Calculated properties

Formula & Symmetry & System & Functional & Result \\
\hline
triclinic In3 Pt7 & P$\bar{1}$, triclinic & - & PBEsol & electronic density of states near the Fermi level (within about 0.4 eV) 0.537 states/eV per atom \\
monoclinic C1 Co1 Fe2 Ga1 & P2/m, monoclinic & point defect $\mathrm{S_{C}}$, substitution level 1/6 & HSE06 & electronic density of states near the Fermi level (within about 0.4 eV) 0.250 states/eV per atom; spin polarization near the Fermi level -6.21 %; net spin magnetic moment per cell 41.34 Bohr magnetons; highest spin magnetic moment among all atomic sites 2.845 Bohr magnetons \\
tetragonal Te1 V2 & P4/nmm, tetragonal & - & HSE06+D3(BJ) & electronic density of states near the Fermi level (within about 0.4 eV) 0.542 states/eV per atom \\
tetragonal Ni1 V1 & P4/nmm, tetragonal & point defect $\mathrm{Au_{Ni}}$, substitution level 1/16 & HSE06 & electronic density of states near the Fermi level (within about 0.4 eV) 0.594 states/eV per atom \\
tetragonal In3 Pd1 Pt12 & P4/mmm, tetragonal & point defect $\mathrm{Va_{In}}$[0] (site 1 of 2), 32-atom supercell & PBEsol & electronic density of states near the Fermi level (within about 0.4 eV) 0.918 states/eV per atom \\
trigonal Pb1 Pd9 Sn2 & P$\bar{3}$m1, trigonal & - & SCAN & electronic density of states near the Fermi level (within about 0.4 eV) 0.462 states/eV per atom \\
Cr3Mn3Te8 & R-3m & Mg substituting for Mn (6-fold site), 1 in 6 & PBEsol & electronic density of states near the Fermi level (within about 0.4 eV) 0.452 states/eV per atom; spin polarization near the Fermi level 5.61 %; net spin magnetic moment per cell 40.9 Bohr magnetons; highest spin magnetic moment among all atomic sites 4.102 Bohr magnetons \\
triclinic Al3 Ca1 Ge1 & P1, triclinic & point defect $\mathrm{Al_{Ge}}$[0], 25-atom supercell & MS-B86bl & electronic density of states near the Fermi level (within about 0.4 eV) 0.387 states/eV per atom \\
orthorhombic Mo2 Nb3 W2 & Fmmm, orthorhombic & - & HSE06 & electronic density of states near the Fermi level (within about 0.4 eV) 0.517 states/eV per atom \\
orthorhombic Mo1 Nb1 Ta2 W6 & Amm2, orthorhombic & - & r2SCAN+SOC & electronic density of states near the Fermi level (within about 0.4 eV) 0.455 states/eV per atom \\
tetragonal Cr1 Mo3 Nb4 & P4/mmm, tetragonal & point defect $\mathrm{Zr_{Nb}}$ (8-fold site), substitution level 1/16 & revTPSS & electronic density of states near the Fermi level (within about 0.4 eV) 0.859 states/eV per atom \\
cubic Co1 Ge1 Sn1 & F$\bar{4}$3m, cubic & point defect $\mathrm{As_{Ge}}$, substitution level 1/8 & HISS & electronic density of states near the Fermi level (within about 0.4 eV) 0.324 states/eV per atom \\